LAK on r²SCAN geometries gives an In atom (bonded to 5 O; 2.67 Å from the defect) at an O vacancy holding two H (charge +2; as one H on metal and a hydroxyl; the missing O was bonded to 2 In and 1 Ga; nearest metals Ga at 1.8 Å, In at 2.4 Å, Zn at 2.9 Å, In at 3.0 Å and In at 3.7 Å) in amorphous InGaZnO4 (cooled at 270 K/ps) (remark: such values missed their lab check, which had only other elements; a learned potential made the glass; the sign means little, as η is near 1) a ¹¹⁵In NMR quadrupolar coupling parameter C_Q of 162 MHz.
HSE06 on r²SCAN+rVV10 geometries gives tetragonal P42/nmc Hf0.5Zr0.5O2 (εxx = εyy = -3% referred to the polar phase's (001) plane, this phase's own lowest-energy orientation, one SQS realization, Hf16Zr16O64) (remark: not checked against measurements) a top of the occupied states relative to that of the polar orthorhombic Pca2_1 film, anion-aligned of -0.12 eV and an E_CBM − E_CBM(polar Pca21 film), aligned at the anions of 0.16 eV.
ωB97X-D3(BJ) predicts that the reactant complex of the gas-phase ligand exchange Ir(MeCp)(chd) + Al(CH3)3 → Ir(CH3)(chd) + Al(MeCp)(CH3)2 (singlet; chd: 1,3-cyclohexadiene) has an Ir–C distance (bond broken in the reaction) of 2.20 Å, an Ir-C Mayer bond order (bond broken by the reaction) of 2.10, an Al–C distance (bond broken in the reaction) of 1.98 Å, an Al-C Mayer bond order (bond broken by the reaction) of 1.07, an Ir-C internuclear distance for the bond formed in going from reactants to products of 3.80 Å and an Ir-C MBO (bond formed on reaction) of 0.00.
PBEsol predicts that hexagonal BaTaSe3 in P6_3/mmc (r2SCAN lattice parameters and atomic positions) (remark: without dispersion, so weakly bound layers or chains may lie too far apart) has a ⟨vF⟩ of 4.47 ×10⁵ m/s.
B3LYP-D4/C-PCM gives the first transition state in the aqueous cleavage of the Ti-N bond of Ti(OOH)(OH)2-NHTi(OH)3 (a cluster model of titanium nitride in peroxide) by H3PO4 (3 further explicit waters, etchant at 1 mol/L, a path on which the metal first binds the new group; at this point: Ti-O forms) a r(Ti–N_leaving) of 2.134 Å, an absolute value of the imaginary frequency of 51 1/cm, a bond-forming Ti–O distance of 2.959 Å and a ∠(forming bond, bond to LG) of 71 degrees.
LAK + Boltzmann transport with a constant relaxation time predicts that β-LiPb (r2SCAN lattice parameters and atomic positions) (remark: the same calculation in r2SCAN missed its lab check on Hall coefficients for a constant mean free path; the lattice has imaginary phonons at 295 K in one or more functionals) has an ordinary RH at 295 K (low-field limit, negative if electron-like) of -0.089 ×10⁻¹⁰ m³/C.
r²SCAN predicts that wurtzite-type GaN with lanthanum substituted on 16.7% of the cation sites (zero stress, single Ga40La8N48 SQS, lowest-energy unconstrained switching path found, 48 f.u. reversed) (remark: not checked against measurements) has a polarization reversal barrier of 58.8 meV per formula unit.
r²SCAN + defect scattering theory predicts that a Zr substitutional on Mo in tetragonal MoSi2 (molybdenum disilicide) in I4/mmm (remark: not checked against measurements; only the initial slope, as a whole at.% may add far less; may not be converged with the cell's size) has a direction-averaged residual resistivity per atomic percent in the dilute limit of 98.3 μΩ cm per at.%, a Δρ0,a/c in the dilute limit of 126 μΩ cm per at.% and an out-of-plane (c-axis) residual resistivity per at.%, dilute limit of 42.0 μΩ cm per at.%.
ωB97M-V//ωB97X-D3(BJ) predicts that the gas-phase dissociation NEtMe⁻ → CH3CH2NCH2 + H⁻ (parent molecule: ethylmethylaminyl radical) (remark: not checked against measurements) has an E_diss at 0 K of 1.28 eV.
scalar-relativistic MP2 predicts that a single gas-phase pair of neutral In and Pb atoms (zero of energy at infinitely separated atoms, lowest electronic state obtained) (remark: not checked against measurements; lacks spin-orbit coupling, which matters here) has an interaction potential at an internuclear distance of 2 Å of 3.596 eV, an interaction potential at an internuclear distance of 2.2 Å of 0.455 eV, an interaction potential at an internuclear distance of 2.4 Å of -1.122 eV and an interaction potential at an internuclear distance of 2.6 Å of -1.770 eV.
ωB97X-D3(BJ) predicts that the reactant complex of the gas-phase silylation RhCl(CO)2 + SiH2Cl2 → Rh(SiHCl2)(CO)2 + HCl (singlet) has a Rh–Cl distance (bond broken in the reaction) of 2.30 Å, a Rh-Cl Mayer bond order (bond broken by the reaction) of 0.79, a H–Si distance (bond broken in the reaction) of 1.86 Å, a H-Si Mayer bond order (bond broken by the reaction) of 0.32, a Rh-Si internuclear distance for the bond formed in going from reactants to products of 2.31 Å and a Rh-Si MBO (bond formed on reaction) of 0.81.
ωB97X-D3(BJ) predicts that gaseous InCl(NEt2)⁺ (singlet, cation of: chloro(diethylamido)indium) (remark: the ion is at best metastable) has a charge on the In atom from Hirshfeld population analysis (HPA) of 0.83 e, a charge on the Cl atom from Hirshfeld population analysis (HPA) of -0.09 e and a Hirshfeld charge of the diethylamido group of 0.25 e.
rev-vdW-DF2 predicts that Cu self-diffusion in bulk Cu (remark: the same calculation in r2SCAN missed its lab check) has a vacancy formation energy of Cu of 1.12 eV and a self-interstitial formation energy E_f^SIA of Cu of 3.24 eV.
RPBE//rev-vdW-DF2 predicts that the reaction HBr* → Br* + H* on Si-terminated C54-TiSi2(111) precovered with 18.4 Si per nm² (slab area 1.36 × 10⁻¹⁴ cm² per cell) (remark: the surface itself rearranges; the layer rearranges into a lower form than its reference; an adsorbed state may be short-lived; the layer is metastable; a lower path, on which other bonds change too, may exist) has an activation barrier relative to the adsorbed reactant of 0.35 eV and an Ea,rev (from separately adsorbed products) of 2.17 eV.
transition-state theory on HSE06-D3(BJ)//r²SCAN+rVV10 predicts that bis(ethylcyclopentadienyl)ruthenium adsorbed on a full inhibitor layer of hexafluoroacetylacetone (enol) (bound by Hhfac + NH2* → C5HO2F6* + NH3; 1.7 per nm²) on a-Si3N4 with 4.3 NH2/nm² and 4.3 NH/nm² (1.16 nm² of surface per supercell) (remark: not checked against measurements; one patch of a glass that a learned potential made; the slab has a lower form; with estimated vibrations) has a log10(k_des/s⁻¹) for molecular desorption at 150 °C of 12.6.
rev-vdW-DF2 gives a vacancy of B beside an adatom of H in free-standing monolayer h-BN (remark: the conduction band edge is a weakly bound state; an unsure charge correction; such values missed their lab check) a (1−/2−) CTL below the CBM of -0.56 eV.
r²SCAN+rVV10 gives α-cristobalite SiO2(101) with 4.9 single silanols per nm², after replacing 4.9 OH per nm² by F (1.63 nm² cell) (remark: from a provisional projection) an arithmetic mean of the F-Si ICOHP over added F atoms bonded to 1 Si of -9.21 eV and an average F–Si ICOBI of added F atoms coordinated to 1 Si of 0.69.
HSE06 on r²SCAN+rVV10 geometries gives wz-AlN:Mg,Si with 4.17% Mg and 4.17% Si as percentages of all cation sites (zero stress, single Al44Mg2Si2N48 SQS, homogeneous polarization switching via the nonpolar h-BN-like phase) (remark: not checked against measurements) a polarization reversal barrier of 229.3 meV per formula unit.
scalar-relativistic MP2 gives an isolated pair of neutral Sc and Rb atoms (lowest electronic state found, spin-unrestricted) (remark: unlike r2SCAN's) a net number of unpaired electrons at 0.9 Å of 2, a net number of unpaired electrons at 1 Å of 0.00, a net number of unpaired electrons at 1.1 Å of 4 and a net number of unpaired electrons at 1.2 Å of 2.
rev-vdW-DF2//r²SCAN+rVV10 gives tricarbonyl(trimethylenemethane)ruthenium adsorbed on a full inhibitor layer of 1,3-dimethylimidazol-2-ylidene (bound by IMe → C5H7N2* + ½ H2; 3.8 per nm²) on clean (0001) facet of Ru (1.57 nm² of surface per supercell) (remark: not checked against measurements) an adsorption energy of the intact molecule, negative when bound of -0.45 eV.
rev-vdW-DF2 predicts that Co(CO)3(NO) adsorbed on Al/Co-terminated CoAl(110) (remark: some starts fell apart, so it may be short-lived) has a shortest adsorbate-to-substrate O–Co bond distance of 1.99 Å, a longest cobalt-carbon bond length in the adsorbate of 2.07 Å, a longest carbon-oxygen bond length in the adsorbate of 1.18 Å, an intramolecular Co–N bond length of the adsorbed species of 1.98 Å and an intramolecular N–O bond length of the adsorbed species of 1.47 Å.
HSE06 predicts that an O vacancy near the interface of a SiO2 layer on top of Si3N4 (2.7 Å from interface 1 in a-SiO2, coordinated by 2 Si) (remark: one site in one model; one charge is only metastable; this method missed its lab check) has a thermodynamic transition level ε(-1/-2) relative to the valence band maximum of amorphous Si3N4 of 4.51 eV, an energy from the -1/-2 transition level up to the amorphous Si3N4 CBM of -0.07 eV, a thermodynamic transition level ε(-1/-2) relative to the valence band maximum of amorphous SiO2 of 6.92 eV and an energy from the -1/-2 transition level up to the amorphous SiO2 CBM of 0.56 eV.
ωB97M-V//ωB97X-D3(BJ) gives the gas-phase dissociative ionization e⁻ + LaCl3(SMe2) → LaCl3⁺ + Me2S + 2 e⁻ (remark: not checked against measurements) a thermodynamic energy threshold E_thr at 0 K of 11.19 eV.
rev-vdW-DF2 gives Mn(CO)5H in the solid state (crystalline molecular solid, C2/c symmetry, primitive-cell Z = 4) (remark: this method missed its lab check on differences between like compounds) a vibrational zero-point energy of the vapour relative to the solid of -2.5 kJ/mol.
r²SCAN + spin-orbit coupling gives orthorhombic AuTe2I in Pmma (r2SCAN-relaxed structure, b < c < a) (remark: without dispersion, so weakly bound layers or chains may lie too far apart; its Fermi surface is small, so slight doping could change this greatly) a ⟨vF⟩ of 3.94 ×10⁵ m/s.
a collision-limit estimate on CCSD(T)//PBE0-D3(BJ) gives the gas-phase reaction GeH3(SiH3) → GeH2(SiH3) + H (remark: not checked against measurements) a log10 of the upper limit to the high-pressure-limit rate constant (s⁻¹) at 200 °C of -20.7, a log10 of the upper limit to the high-pressure-limit rate constant (s⁻¹) at 300 °C of -14.1 and a log10 of the upper limit to the high-pressure-limit rate constant (s⁻¹) at 400 °C of -9.4.
LDA predicts that the tetragonal (P42/nmc) phase of HfO2 with cation-site Ta on 6.25% of cation sites and anion-site N on 3.12% of anion sites (relaxed lattice parameters and positions (zero stress), one Hf30Ta2O62N2 SQS, no configurational averaging) (remark: not checked against measurements; the tetragonal cell is distorted, and is tetragonal only on average) has a ⟨ε∞⟩ of 5.33.
HSE06 predicts that a Mg substitutional on Ti in tetragonal STO (charge -1, spin 1/2, about C1 symmetry, nucleus: Sr with 12 O at 2.61 to 2.92 Å, 2.61 Å from the atom with the most spin) (remark: this charge is never the stable one; some of the distortion may be the host's own; the isotropic part lacks core polarization) has an a_iso(⁸⁷Sr) of 4.91 MHz and a ⁸⁷Sr anisotropic hyperfine coupling b (A∥ = a + 2b) of -0.33 MHz.
HSE06-D3(BJ)//r²SCAN+rVV10 with a ωB97M-V cluster correction gives the etch step (*Ge)GeF3 + HF(g) → *GeH + GeF4(g) (HF breaking the last Ge-Ge back bond; once the site has reacted with 2 HF) on Ge(111):H (1 H per top Ge) (simulation box with 1.25 nm² in-plane area) (remark: not checked against measurements; may include the relief of strain in an etched pit; other bonds change too) an E(adsorbed products) − E(separated reactants) of 0.96 eV.
RPBE on r²SCAN geometries predicts that an extra In atom in amorphous Ti37Al27C36 (relaxed from the largest voids, mean over sites) (remark: the same calculation in r2SCAN missed its lab check; a learned potential made the glass; other atoms move most in some hops; single hops understate the barrier to diffusion) has a lowest single-hop migration barrier of 1.18 eV and a solution energy at the easiest hop's saddle against bulk In of 2.51 eV.
PBE0-D3(BJ)//ωB97X-D3(BJ) predicts that the pre-reaction complex for the gas-phase abstraction reaction ZnCl2 + H → ZnCl + HCl (multiplicity = 2) (remark: not checked against measurements) has a ΔH(298 K) relative to separated reactants of -10.5 kJ/mol.
r²SCAN+rVV10 predicts that CF2 over chlorinated rutile TiO2(110) bearing Cl at 2.6 nm⁻² in terminal and 2.6 nm⁻² in bridging sites (coverage 0.87 × 10¹⁴ cm⁻², molecular state) (remark: the gap nearly closes, so it's sensitive to the cell and method; a bond of the surface opens) has a shortest C(adsorbate)-O(surface) bond length of 1.21 Å and a largest adsorption-induced change in C-F bond length of -0.027 Å.